{"compound": "SrNiGa3", "space_group": "I4mm", "method": "PET-OMat-S (machine-learned potential)", "ΔHf [eV atom⁻¹]": -0.4}
{"compound": "CdI2-type palladium ditelluride", "system": "+3% biaxial (10-10) strain at constant perpendicular cell length", "method": "LDA", "density of electronic states g(E) within roughly 0.2 eV on either side of the Fermi level [states/eV per atom]": 0.482, "mean magnitude of the group velocity on the Fermi surface [10⁵ m/s]": 6.135, "strain energy Es [meV per atom]": 18.91, "average in-plane stress (tensile positive) [GPa]": 3.930}
{"compound": "Ti6NbAl5", "space_group": "P2/m", "method": "MACE-MPA-0 (machine-learned potential)", "remark": "without LO-TO splitting", "highest-frequency Γ mode without LO–TO splitting [cm⁻¹]": 298}
{"compound": "ordered In0.8Ga0.2Sb", "space_group": "R-3m", "method": "PET-MAD-S 1.6 (machine-learned potential)", "ΔHf [eV atom⁻¹]": 0.0}
{"compound": "Sc2PSe", "space_group": "Pmmn", "system": "biaxially strained by +0.75% in the (001) plane", "method": "optPBE-vdW", "density of electronic states g(E) within roughly 0.2 eV on either side of the Fermi level [states/eV per atom]": 0.379, "strain energy Es [meV per atom]": 1.211, "average in-plane stress (tensile positive) [GPa]": 1.343}
{"compound": "WNb2Mo4", "space_group": "R3m", "method": "HSE06", "ΔHf [eV atom⁻¹]": 0.4}
{"compound": "Zr3MoC4", "space_group": "I4/mmm", "method": "r2SCAN", "ΔHf [eV atom⁻¹]": -0.8}
{"compound": "zinc-blende Si0.5Ge0.5", "space_group": "F-43m", "system": "-3.6% axial strain in the [001] direction", "method": "HSE06", "theoretical direct band gap [eV]": 2.423, "strain energy Es [meV per atom]": 10.38, "stress along the uniaxial loading direction (positive for tension) [GPa]": -4.190}
{"compound": "In3AuAl2Sb6", "space_group": "Pmm2", "method": "HSE06", "theoretical energy band gap [eV]": 0.0}
{"compound": "Mg3Pd4Ga2", "space_group": "P-3m1", "system": "+2.4% biaxial strain in the (0001) plane", "method": "r2SCAN", "length of lattice vector a [Å]": 4.481, "lattice parameter c [Å]": 8.227, "density [g/cm3]": 7.405, "mean NN distance [Å]": 2.638, "shortest center-to-vertex distance in the Mg coordination polyhedron [Å]": 2.639, "distance from Mg to its farthest first-shell neighbor [Å]": 3.306}
{"compound": "Mn5Ge", "space_group": "R32", "method": "RPA@PBEsol", "remark": "not the ground state; doubtful: it includes the strain energy of another functional's geometry", "ΔHf [eV atom⁻¹]": 0.0}
{"compound": "Mn3FePt4", "space_group": "P2/m", "system": "on the lattice of Mn3FeNi4", "method": "PBEsol", "mean NN distance [Å]": 2.466, "mean first-shell distance at the Pt site [Å]": 2.595}
{"compound": "NaBaVF6", "space_group": "P312", "system": "biaxially strained by +0.5% in the (0001) plane", "method": "r2SCAN", "total magnetic moment per atom [μB per atom]": 0.2}
{"compound": "HgInGa4Te8", "space_group": "P-42m", "method": "LDA", "density of electronic states g(E) within roughly 0.4 eV on either side of the Fermi level [states/eV per atom]": 0.345}
{"compound": "VNb2Mn3", "space_group": "I4/mmm", "method": "BEEF-vdW", "mean atomic volume [Å^3/atom]": 14}
{"compound": "HfNi2Zn", "space_group": "P4/mmm", "method": "rVV10", "mean atomic volume [Å^3/atom]": 14}